Calculated properties

Within DFT-PBEsol, Ba2MoW5Se6 (Pm) is found to have a formation energy per atom of -0.67 eV/atom.

ZrV4IrGa2 (I4/mmm) was studied in DFT-r2SCAN, where its formation energy per atom equals -0.19 eV/atom.

Ta5Ga2C3 (R-3m) was studied in r2SCAN+SOC, where its formation energy per atom equals -0.65 eV/atom.

CaY2O4 (Cmcm) was studied in DFT-r2SCAN, where its formation energy per atom equals -3.67 eV/atom.

WMo9 (P4/mmm) was studied in optPBE-vdW (remark: doubtful: it includes the strain energy of another functional's geometry), where its formation energy per atom equals 0.00 eV/atom.

Mn2SiGe3 (Amm2) was studied in DFT-r2SCAN (remark: not the ground state; doubtful: the cell isn't fully relaxed), where its formation energy per atom equals 0.17 eV/atom.

Ca3SeC3 (P-6m2) was studied in DFT-HSE06, where its formation energy per atom equals -0.66 eV/atom.

Ba2HgAs2 (Cmc21) was studied in DFT-HSE06, where its formation energy per atom equals -1.05 eV/atom.

La2Zn6SiGe (Amm2) was studied in N12, where its formation energy per atom equals -0.51 eV/atom.

Within vdW-DF3-opt2, Ta5Mo4Pt (P4/mmm) (remark: doubtful: it includes the strain energy of another functional's geometry) is found to have a formation energy per atom of -0.25 eV/atom.

Within DFT-r2SCAN, BaCu3O4 (Pm-3n) is found to have a formation energy per atom of -1.07 eV/atom.

Within DFT-HSE06, VMo (Pmmn) (remark: doubtful: it includes the strain energy of another functional's geometry) is found to have a formation energy per atom of -0.11 eV/atom.

La2OSe2 (Cmc21) was studied in DFT-HSE06 (remark: doubtful: it includes the strain energy of another functional's geometry), where its formation energy per atom equals -2.73 eV/atom.

Within MS-B86bl, Y5SiSe5 (C2/m) (remark: doubtful: it includes the strain energy of another functional's geometry) is found to have a formation energy per atom of -1.76 eV/atom.

Ca8Rh (Fm-3m) was studied in DFT (LDA) (remark: doubtful: it includes the strain energy of another functional's geometry), where its formation energy per atom equals -0.11 eV/atom.

Within DFT-r2SCAN, CsMgI3 (P63/mmc) is found to have a formation energy per atom of -1.62 eV/atom.